DFT results

compound, space group, system, theory, remark, result
Co2AuSi4, No. 166, "Cd incorporated on the Au sublattice, sublattice concentration 1/4", HISS, -, DOS near E_F (about ±0.4 eV) 0.260 states/eV per atom
VWGeSi3, P4mm, "(110) surface, 6.8 Å film", r²SCAN, -, surface energy γ 2.17 J/m^2
rhombohedral bismuth triselenide, -, "Re incorporated on the Bi sublattice, sublattice concentration 1/14", SCAN+rVV10, "doubtful: the moment doesn't fit the electron count, so bands are partly filled on this k-mesh", net magnetic moment of the simulation cell (spin only) 2.213 μB; maximum local spin moment 1.657 μB
Pt5PdS12, C2/m, -, r2SCAN+D3(BJ), -, mean bond length at the S site for 3-fold coordination 2.385 Å
MgZr5In6, No. 2, "neutral In interstitial, 24-site supercell", LDA, -, DOS near E_F (about ±0.4 eV) 0.577 states/eV per atom
NaCl-type barium polonide, -, -, HSE06, -, calculated largest gap near E_F 2.083 eV; calculated gap between the highest occupied and lowest unoccupied levels 2.083 eV
W2FeB2, No. 127, "Ni incorporated on the Fe sublattice, sublattice concentration 1/6", HSE06, doubtful: the cell isn't fully relaxed, energy of substitution -0.30 eV
MoMn2Al, Fm-3m, "(110) surface, 4.1 Å film", r²SCAN, doubtful, workfunction 4.39 eV